Computed values

| Compound | Space group | Case | Theory | Remark | Result |
|---|---|---|---|---|---|
| one Na atom on substrate-free monolayer 1H-MoS2 with an isolated O_S point defect in the top S sublayer | - | - | HSE06+rVV10 on r²SCAN+rVV10 geometries | not checked against measurements | ΔE‡ for downward passage through the sheet, relative to the landing site on the upper face 7.45 eV; through-sheet diffusion barrier from below, starting at the landing site 7.05 eV |
| Y2Ni2Ga | Immm | r2SCAN structure, axes a < b < c | LAK + Boltzmann transport with a constant mean free path | the same calculation in r2SCAN missed its lab check; a component's sign depends on the scattering that is assumed; so anisotropic that a polycrystal's value can lie far from the mean | low-field Hall coefficient R_0 for H ∥ a at T = 295 K -0.540 ×10⁻¹⁰ m³/C; weak-field ordinary Hall coefficient at 295 K with the magnetic field along the b axis 3.24 ×10⁻¹⁰ m³/C; 295 K low-field ordinary Hall coefficient (B along c, electrons negative, holes positive) 4.96 ×10⁻¹⁰ m³/C; ordinary R_H at 295 K (low-field limit, directional average, negative if electron-like) 2.55 ×10⁻¹⁰ m³/C |